DFT results

compound	case	theory	result
reactant complex of the gas-phase ligand exchange Ni(tmeda)Cl2 + BH3 → NiH(tmeda)Cl + BH2Cl	triplet; tmeda: tetramethylethylenediamine	ωB97X-D3(BJ)	entropy at 298 K and 1 bar relative to the separated reactants -141.8 J/(mol K); total Hirshfeld charge on the first reactant's atoms 0.37 e; net spin population on the first reactant's atoms 2.00
ligand-transfer intermediate in the gas-phase reaction YCl3 + AlH3 → YHCl2 + AlH2Cl	in the singlet state, with the new bonds and those yet to be cleaved	ωB97X-D3(BJ)	entropy at 298 K and 1 bar relative to the separated reactants -137.1 J/(mol K); Y-Al distance (additional bond between the two reactants) 3.18 Å; Y-Al Mayer bond order (additional bond between the two reactants) 0.18; total Hirshfeld charge on the first reactant's atoms 0.07 e
reactant complex of the gas-phase reaction Hf(CH3O)(MeCp)2(CH3) + Si(OH)(NH2)3 → Hf(OSi(NH2)3)(CH3O)(MeCp)2 + CH4	singlet; second reactant: a molecular model of a silanol on nitride; surface modeled: silicon nitride	ωB97X-D3(BJ)	entropy at 298 K and 1 bar relative to the separated reactants -198.4 J/(mol K); total Hirshfeld charge on the first reactant's atoms 0.07 e
an intermediate of the gas-phase ligand exchange TiCl4 + BH3 → TiHCl3 + BH2Cl	singlet, with both the old and the new bonds	ωB97X-D3(BJ)	entropy at 298 K and 1 bar relative to the separated reactants -139.2 J/(mol K); Ti-B distance (additional bond between the two reactants) 2.23 Å; Ti-B Mayer bond order (additional bond between the two reactants) 0.45; Ti-H distance (additional bond between the two reactants) 1.98 Å; Ti-H Mayer bond order (additional bond between the two reactants) 0.26; total Hirshfeld charge on the first reactant's atoms 0.08 e
the reactant complex of the gas-phase insertion TiF4 + SiCl2 → Ti(SiCl2F)F3	singlet	ωB97X-D3(BJ)	entropy at 298 K and 1 bar relative to the separated reactants -147.2 J/(mol K); Ti-Cl distance (additional bond between the two reactants) 2.32 Å; Ti-Cl Mayer bond order (additional bond between the two reactants) 0.76; total Hirshfeld charge on the first reactant's atoms -0.06 e
pre-reactive complex in the gas-phase reaction of MoOF4 with Si(OH)(NH2)3 to form MoO(OSi(NH2)3)F3 and HF	singlet; second reactant: a molecular model of a silanol on nitride; surface modeled: silicon nitride	ωB97X-D3(BJ)	entropy at 298 K and 1 bar relative to the separated reactants -176.6 J/(mol K); Mo-N distance (additional bond between the two reactants) 2.40 Å; Mo-N Mayer bond order (additional bond between the two reactants) 0.42; total Hirshfeld charge on the first reactant's atoms -0.14 e
initial complex formed by NiCl2 and Si2H6 en route to Ni(SiH3)Cl and SiH3Cl via gas-phase silylation	triplet electronic state	ωB97X-D3(BJ)	entropy at 298 K and 1 bar relative to the separated reactants -143.6 J/(mol K); Ni-H distance (additional bond between the two reactants) 1.84 Å; Ni-H Mayer bond order (additional bond between the two reactants) 0.25; Ni-Si distance (additional bond between the two reactants) 2.69 Å; Ni-Si Mayer bond order (additional bond between the two reactants) 0.25; total Hirshfeld charge on the first reactant's atoms -0.26 e
intermediate of the gas-phase oxidative addition Ir(acac)(CO) + CH4 → IrH(acac)(CH3)(CO)	singlet, with both the old and the new bonds; acac: acetylacetonate	ωB97X-D3(BJ)	entropy at 298 K and 1 bar relative to the separated reactants -130.7 J/(mol K); total Hirshfeld charge on the first reactant's atoms -0.12 e
product complex of the gas-phase reaction Si(CH3)3(NHSi(CH3)3) + Si(OH)(OSiH3)3 → Si(OH)(CH3)3 + Si(CH3)3(NHSi(OSiH3)3)	singlet; second reactant: a molecular model of a lone silanol; surface modeled: silica	ωB97X-D3(BJ)	entropy at 298 K and 1 bar relative to the separated reactants -218.3 J/(mol K); total Hirshfeld charge on the first reactant's atoms 0.14 e
reactant complex of the gas-phase oxidative addition Rh(acac)(cod) + HCl → RhH(acac)(cod)Cl	singlet; acac: acetylacetonate, cod: 1,5-cyclooctadiene	ωB97X-D3(BJ)	entropy at 298 K and 1 bar relative to the separated reactants -131.2 J/(mol K); total Hirshfeld charge on the first reactant's atoms 0.09 e
ligand-transfer intermediate in the gas-phase reaction WOF4 + AlCl3 → WOClF3 + AlCl2F	in the singlet state, with the new bonds and those yet to be cleaved	ωB97X-D3(BJ)	entropy at 298 K and 1 bar relative to the separated reactants -165.5 J/(mol K); total Hirshfeld charge on the first reactant's atoms 0.00 e
product complex of the gas-phase reaction Al(CH3CH(CH3)O)(CH3)2 + Si(OH)(OSiH3)3 → Al(CH3CH(CH3)O)(CH3)(OH) + Si(CH3)(OSiH3)3	singlet; second reactant: a molecular model of a lone silanol; surface modeled: silica	ωB97X-D3(BJ)	entropy at 298 K and 1 bar relative to the separated reactants -256.5 J/(mol K); Al-O distance (additional bond between the two reactants) 1.87 Å; Al-O Mayer bond order (additional bond between the two reactants) 0.59; O-Si distance (additional bond between the two reactants) 1.93 Å; O-Si Mayer bond order (additional bond between the two reactants) 0.56; total Hirshfeld charge on the first reactant's atoms 0.27 e
the product complex of the gas-phase ligand exchange SiH3N(CH3)2 + Zn(C2H5)2 → SiH2(CH2CH3)(N(CH3)2) + ZnH(C2H5)	singlet	ωB97X-D3(BJ)	entropy at 298 K and 1 bar relative to the separated reactants -197.1 J/(mol K); N-Zn distance (additional bond between the two reactants) 2.29 Å; N-Zn Mayer bond order (additional bond between the two reactants) 0.19; total Hirshfeld charge on the first reactant's atoms -0.01 e
the reactant complex of the gas-phase reaction MoOCl4 + Si(NH2)(OSiH3)3 → Mo(OSi(OSiH3)3)(NH2)Cl4	singlet; second reactant: a molecular model of an amino group on oxide; surface modeled: silicon oxynitride	ωB97X-D3(BJ)	entropy at 298 K and 1 bar relative to the separated reactants -203.1 J/(mol K); total Hirshfeld charge on the first reactant's atoms -0.12 e
reactant complex of the gas-phase reaction HfCp2Cl2 + HOSiH2OSiH2OH → Hf(OSiH2OSiH2OH)Cp2Cl + HCl	singlet; second reactant: a molecular model of a pair of neighbouring silanols; surface modeled: silica	ωB97X-D3(BJ)	entropy at 298 K and 1 bar relative to the separated reactants -190.8 J/(mol K); total Hirshfeld charge on the first reactant's atoms 0.12 e
product complex (PC) for the abstraction PtF6(g) + SiH3(g) → PtF5(g) + SiH3F(g)	in the doublet electronic state	ωB97X-D3(BJ)	entropy at 298 K and 1 bar relative to the separated reactants -129.3 J/(mol K); total Hirshfeld charge on the first reactant's atoms -0.31 e; net spin population on the first reactant's atoms 1.00
reactant complex of the gas-phase abstraction Ir(EtCp)(chd) + H → Ir(cyclo[CH2CHCHCHCHCH])(EtCp) + H2	doublet; chd: 1,3-cyclohexadiene	ωB97X-D3(BJ)	entropy at 298 K and 1 bar relative to the separated reactants -86.9 J/(mol K); Ir-H distance (additional bond between the two reactants) 1.59 Å; Ir-H Mayer bond order (additional bond between the two reactants) 0.93; total Hirshfeld charge on the first reactant's atoms 0.07 e; net spin population on the first reactant's atoms 0.98
encounter complex for gas-phase conversion of Al(CH3)2Cl and AlH3 into AlH(CH3)Cl and AlH2(CH3) by ligand exchange	spin-zero state	ωB97X-D3(BJ)	entropy at 298 K and 1 bar relative to the separated reactants -154.7 J/(mol K); Al-Al distance (additional bond between the two reactants) 2.81 Å; Al-Al Mayer bond order (additional bond between the two reactants) 0.19; Cl-Al distance (additional bond between the two reactants) 2.28 Å; Cl-Al Mayer bond order (additional bond between the two reactants) 0.66; total Hirshfeld charge on the first reactant's atoms 0.05 e
the product complex of the gas-phase ligand exchange B(CH3)3 + AlH3 → BH(CH3)2 + AlH2(CH3)	singlet	ωB97X-D3(BJ)	entropy at 298 K and 1 bar relative to the separated reactants -148.1 J/(mol K); B-Al distance (additional bond between the two reactants) 2.20 Å; B-Al Mayer bond order (additional bond between the two reactants) 0.35; B-H distance (additional bond between the two reactants) 1.32 Å; B-H Mayer bond order (additional bond between the two reactants) 0.48; total Hirshfeld charge on the first reactant's atoms -0.28 e
the reactant complex of the gas-phase abstraction Al(C2H5)3 + OH → Al(C2H4)(C2H5)2 + H2O	doublet	ωB97X-D3(BJ)	entropy at 298 K and 1 bar relative to the separated reactants -124.2 J/(mol K); Al-O distance (additional bond between the two reactants) 1.73 Å; Al-O Mayer bond order (additional bond between the two reactants) 1.16; total Hirshfeld charge on the first reactant's atoms 0.27 e; net spin population on the first reactant's atoms 0.97
intermediate formed when HI oxidatively adds to Ni(PF3)3 in the gas phase to afford NiHI(PF3)3	in the singlet state, with the new bonds and those yet to be cleaved	ωB97X-D3(BJ)	entropy at 298 K and 1 bar relative to the separated reactants -145.8 J/(mol K); total Hirshfeld charge on the first reactant's atoms 0.02 e
MoOCl4···cyclo[OSiH2OSiH2] reactant complex leading to MoO(OSiH2OSiH2Cl)Cl3 in the gas phase	singlet; second reactant: a molecular model of a siloxane ring of two Si; surface modeled: silica	ωB97X-D3(BJ)	entropy at 298 K and 1 bar relative to the separated reactants -157.6 J/(mol K); total Hirshfeld charge on the first reactant's atoms -0.03 e
reactant complex of the gas-phase ligand exchange Co(tmeda)Cl2 + AlH3 → CoH(tmeda)Cl + AlH2Cl	quartet; tmeda: tetramethylethylenediamine	ωB97X-D3(BJ)	entropy at 298 K and 1 bar relative to the separated reactants -147.6 J/(mol K); total Hirshfeld charge on the first reactant's atoms 0.34 e; net spin population on the first reactant's atoms 2.99
product complex of the gas-phase reaction HN(CH3)2 + Si(OH)3(Si(OH)3) → SiH(OH)3 + Si(OH)3(N(CH3)2)	singlet; second reactant: a molecular model of an oxygen vacancy, which is an Si-Si bond; surface modeled: silica	ωB97X-D3(BJ)	entropy at 298 K and 1 bar relative to the separated reactants -178.6 J/(mol K); total Hirshfeld charge on the first reactant's atoms -0.14 e
intermediate of the gas-phase ligand exchange Ti(N(CH3)2)4 + BH3 → TiH(N(CH3)2)3 + BH2N(CH3)2	in the singlet state, with the new bonds and those yet to be cleaved	ωB97X-D3(BJ)	entropy at 298 K and 1 bar relative to the separated reactants -180.7 J/(mol K); Ti-B distance (additional bond between the two reactants) 2.31 Å; Ti-B Mayer bond order (additional bond between the two reactants) 0.28; Ti-H distance (additional bond between the two reactants) 2.20 Å; Ti-H Mayer bond order (additional bond between the two reactants) 0.12; total Hirshfeld charge on the first reactant's atoms 0.23 e
pre-abstraction complex for Zn(C2H5)2 + OH → Zn(CH3CH)(C2H5) + H2O (gas phase)	in the doublet electronic state	ωB97X-D3(BJ)	entropy at 298 K and 1 bar relative to the separated reactants -119.1 J/(mol K); Zn-O distance (additional bond between the two reactants) 1.80 Å; Zn-O Mayer bond order (additional bond between the two reactants) 0.94; total Hirshfeld charge on the first reactant's atoms 0.35 e; net spin population on the first reactant's atoms 0.99
reactant complex of the gas-phase oxidative addition Ru(CH3)Cp(CO) + SiH2Cl2 → RuH(SiHCl2)(CH3)Cp(CO)	spin-zero state	ωB97X-D3(BJ)	entropy at 298 K and 1 bar relative to the separated reactants -196.6 J/(mol K); Ru-Cl distance (additional bond between the two reactants) 2.39 Å; Ru-Cl Mayer bond order (additional bond between the two reactants) 0.72; C-Si distance (shorter additional bond between the two reactants) 2.66 Å; C-Si Mayer bond order (shorter additional bond between the two reactants) 0.16; C-Si distance (longer additional bond between the two reactants) 2.90 Å
ligand-transfer intermediate in the gas-phase reaction NbCl5 + AlH(CH3)2 → NbHCl4 + Al(CH3)2Cl	in the singlet state, with the new bonds and those yet to be cleaved	ωB97X-D3(BJ)	entropy at 298 K and 1 bar relative to the separated reactants -163.4 J/(mol K); Nb-Al distance (additional bond between the two reactants) 3.13 Å; Nb-Al Mayer bond order (additional bond between the two reactants) 0.19; total Hirshfeld charge on the first reactant's atoms 0.04 e
product complex of the vapor-phase ligand redistribution MoO2Br2 + Al(CH3)3 → MoO2(CH3)Br + Al(CH3)2Br	spin-zero state	ωB97X-D3(BJ)	entropy at 298 K and 1 bar relative to the separated reactants -177.5 J/(mol K); O-Al distance (additional bond between the two reactants) 1.89 Å; O-Al Mayer bond order (additional bond between the two reactants) 0.57; total Hirshfeld charge on the first reactant's atoms -0.02 e
WCl5···Si(O)(OSiH3)2 pre-reactive complex leading to W(OSiCl(OSiH3)2)Cl4 in the gas phase	doublet; second reactant: a molecular model of a silanone, which is an Si=O; surface modeled: silica	ωB97X-D3(BJ)	entropy at 298 K and 1 bar relative to the separated reactants -197.3 J/(mol K); W-Si distance (additional bond between the two reactants) 3.25 Å; W-Si Mayer bond order (additional bond between the two reactants) 0.18; W-H distance (additional bond between the two reactants) 1.94 Å; W-H Mayer bond order (additional bond between the two reactants) 0.32; total Hirshfeld charge on the first reactant's atoms 0.24 e
encounter complex for gas-phase conversion of IrF6 and Si2H6 into IrHF5 and SiH3SiH2F by ligand exchange	on the quartet potential energy surface	ωB97X-D3(BJ)	entropy at 298 K and 1 bar relative to the separated reactants -119.3 J/(mol K); F-Si distance (additional bond between the two reactants) 1.98 Å; F-Si Mayer bond order (additional bond between the two reactants) 0.45; total Hirshfeld charge on the first reactant's atoms -0.18 e; net spin population on the first reactant's atoms 2.06
product complex of the gas-phase ligand exchange Ir(acac)(CO)2 + AlH3 → IrH(CO)2 + AlH2(acac)	singlet; acac: acetylacetonate	ωB97X-D3(BJ)	entropy at 298 K and 1 bar relative to the separated reactants -133.4 J/(mol K); Ir-Al distance (additional bond between the two reactants) 2.47 Å; Ir-Al Mayer bond order (additional bond between the two reactants) 0.73; total Hirshfeld charge on the first reactant's atoms 0.11 e